{"compound": "MoWSSe2Te", "space_group": "No. 156", "system": "substitutional As impurity at the Se site (site 2 of 4), 1 in every 12 substituted", "method": "r2SCAN+D3(BJ)", "lattice constant a [Å]": 3.325, "lattice constant c [Å]": 26.04, "mean distance from the doped site to its 3 nearest neighbours [Å]": 2.513, "change in volume per atom [%]": -0.798}
{"compound": "Ca3Sb2P", "space_group": "P63", "method": "PBEsol", "volume [Å³/atom]": 29}
{"compound": "Ni2SrTeO6", "space_group": "No. 146", "system": "neutral vacancy on the Te sublattice, 40-site supercell, all Δμ = 0 relative to the elemental phases", "method": "r2SCAN", "remark": "doubtful: a label or description may not fit the structure that was computed", "formation energy [eV]": 5.1}
{"compound": "PdPt3Ge2", "space_group": "Pmc21", "method": "PBEsol", "volume [Å³/atom]": 15}